{"compound": "the reaction MoF6* + SiH3* → MoF5* + SiH3F* on Mo(110)", "method": "harmonic transition-state theory on RPBE//rev-vdW-DF2", "remark": "an adsorbed state has a lower form, perhaps behind a barrier; only an estimate, as no saddle converged", "log10 of the forward rate constant in site⁻¹ s⁻¹ at 200 °C and unit coverages": -0.2, "log10 of the forward rate constant in site⁻¹ s⁻¹ at 300 °C and unit coverages": 2.0, "log10 of the forward rate constant in site⁻¹ s⁻¹ at 400 °C and unit coverages": 3.6}
{"compound": "CHNH* dissociation to CNH* and H* on Mo/Si-terminated t-MoSi₂(110)", "method": "harmonic transition-state theory on r2SCAN+rVV10//rev-vdW-DF2", "remark": "the same calculation in rev-vdW-DF2 missed its lab check on barriers; a much lower path may exist", "log₁₀ of the forward rate constant kf (s⁻¹) at 200 °C": -1.7, "log₁₀ of the forward rate constant kf (s⁻¹) at 300 °C": 1.4, "log₁₀ of the forward rate constant kf (s⁻¹) at 400 °C": 3.5, "log10(k_rev/s⁻¹) at 300 °C, per site at unit coverages": 8.2}
{"compound": "the reaction cyclo[CH2CH2CH2CHCH]* → cyclo[CH2CH2CHCHCH]* + H* on Rh(211)", "method": "harmonic transition-state theory on optB88-vdW//rev-vdW-DF2", "remark": "the same calculation in rev-vdW-DF2 missed its lab check on barriers", "log₁₀ of the forward rate constant kf (s⁻¹) at 200 °C": 11.2, "log₁₀ of the forward rate constant kf (s⁻¹) at 300 °C": 11.5, "log₁₀ of the forward rate constant kf (s⁻¹) at 400 °C": 11.8, "log10(k_rev/s⁻¹) at 300 °C, per site at unit coverages": 7.0, "common logarithm of the reaction probability per molecule striking the surface from the gas at 300 °C": 0.0}
{"compound": "dissociation of adsorbed CH₃CHCH₂ into adsorbed CH₃CHCH and adsorbed H on the Si-terminated (021) surface of C49-TiSi₂ (indexed with a < c < b)", "method": "harmonic transition-state theory on RPBE//rev-vdW-DF2", "remark": "the barrier may be too low, as DFT didn't follow the whole path", "log₁₀ of the forward rate constant kf (s⁻¹) at 200 °C": 3.4, "log₁₀ of the forward rate constant kf (s⁻¹) at 300 °C": 5.0, "log₁₀ of the forward rate constant kf (s⁻¹) at 400 °C": 6.1, "log10(k_rev/s⁻¹) at 300 °C, per site at unit coverages": 2.8, "common logarithm of the reaction probability per molecule striking the surface from the gas at 300 °C": -10.6}
{"compound": "SiHOC(CH₃)(CHC(CH₃)(O))(a) → SiOC(CH₃)(CHC(CH₃)(O))(a) + H(a) on NiSi₂ (111) with Si termination", "method": "harmonic transition-state theory on RPBE//rev-vdW-DF2", "log₁₀ of the forward rate constant kf (s⁻¹) at 200 °C": 6.6, "log₁₀ of the forward rate constant kf (s⁻¹) at 300 °C": 7.8, "log₁₀ of the forward rate constant kf (s⁻¹) at 400 °C": 8.7, "log10(k_rev/s⁻¹) at 300 °C, per site at unit coverages": 8.8}
{"compound": "splitting of RuH(PF₂)₂(PF₃)₂* into co-products RuH(PF₂)(PF₃)₂* and PF₂* on the (0001) face of ruthenium", "method": "harmonic transition-state theory on rev-vdW-DF2", "remark": "this method missed its lab check on barriers; a bond is so stretched that an adsorbate may be little more than its pieces; the saddle has no imaginary mode on a rigid slab; the path may not begin at the reactant's pose", "log₁₀ of the forward rate constant kf (s⁻¹) at 200 °C": 11.0, "log₁₀ of the forward rate constant kf (s⁻¹) at 300 °C": 11.2, "log₁₀ of the forward rate constant kf (s⁻¹) at 400 °C": 11.4}
{"compound": "reaction SiH₃F(a) → SiH₃(a) + F(a) on RhSi(011) in the MnP structure with Si termination (axes b < a < c)", "method": "harmonic transition-state theory on optB88-vdW//rev-vdW-DF2", "remark": "the same calculation in rev-vdW-DF2 missed its lab check on barriers; only an estimate, as no saddle converged", "log₁₀ of the forward rate constant kf (s⁻¹) at 200 °C": 11.6, "log₁₀ of the forward rate constant kf (s⁻¹) at 300 °C": 11.9, "log₁₀ of the forward rate constant kf (s⁻¹) at 400 °C": 12.1, "log10(k_rev/s⁻¹) at 300 °C, per site at unit coverages": 3.1, "common logarithm of the reaction probability per molecule striking the surface from the gas at 300 °C": -0.2}
{"compound": "*CH₃N → *CH₃ + *N on the Ni/Si-terminated NiSi(111) facet", "method": "harmonic transition-state theory on r2SCAN+rVV10//rev-vdW-DF2", "remark": "the same calculation in rev-vdW-DF2 missed its lab check on barriers", "log₁₀ of the forward rate constant kf (s⁻¹) at 200 °C": -10.1, "log₁₀ of the forward rate constant kf (s⁻¹) at 300 °C": -6.0, "log₁₀ of the forward rate constant kf (s⁻¹) at 400 °C": -3.1, "log10(k_rev/s⁻¹) at 300 °C, per site at unit coverages": -11.9}
{"compound": "the reaction Mo(CO)6* → Mo(CO)5* + CO* on Si-terminated Mo3Si(110)", "method": "harmonic transition-state theory on r2SCAN+rVV10//rev-vdW-DF2", "remark": "the same calculation in rev-vdW-DF2 missed its lab check on barriers", "log₁₀ of the forward rate constant kf (s⁻¹) at 200 °C": 3.9, "log₁₀ of the forward rate constant kf (s⁻¹) at 300 °C": 5.3, "log₁₀ of the forward rate constant kf (s⁻¹) at 400 °C": 6.3, "common logarithm of the reaction probability per molecule striking the surface from the gas at 300 °C": -7.2}
{"compound": "reaction AlH2(Cp)* → AlH(Cp)* + H* on Al-terminated Al3Ti(110)", "method": "harmonic transition-state theory on rev-vdW-DF2", "remark": "this method missed its lab check on barriers", "log₁₀ of the forward rate constant kf (s⁻¹) at 200 °C": 8.9, "log₁₀ of the forward rate constant kf (s⁻¹) at 300 °C": 9.7, "log₁₀ of the forward rate constant kf (s⁻¹) at 400 °C": 10.4, "log10(k_rev/s⁻¹) at 300 °C, per site at unit coverages": 10.4, "common logarithm of the reaction probability per molecule striking the surface from the gas at 300 °C": 0.0}
{"compound": "*CH₂CCH → *CH₂CC + *H over Ir(211)", "method": "harmonic transition-state theory on RPBE//rev-vdW-DF2", "log₁₀ of the forward rate constant kf (s⁻¹) at 200 °C": 10.0, "log₁₀ of the forward rate constant kf (s⁻¹) at 300 °C": 10.6, "log₁₀ of the forward rate constant kf (s⁻¹) at 400 °C": 11.0, "log10(k_rev/s⁻¹) at 300 °C, per site at unit coverages": 5.3}
{"compound": "Ta(CH₂)(CH₃)₂Cl₂* → Ta(CH₃)₂Cl₂* + CH₂* on the N-terminated ε-TaN(101̄1) surface", "method": "harmonic transition-state theory on rev-vdW-DF2", "remark": "this method missed its lab check on barriers", "log₁₀ of the forward rate constant kf (s⁻¹) at 200 °C": 7.2, "log₁₀ of the forward rate constant kf (s⁻¹) at 300 °C": 8.3, "log₁₀ of the forward rate constant kf (s⁻¹) at 400 °C": 9.0, "log10(k_rev/s⁻¹) at 300 °C, per site at unit coverages": 4.3}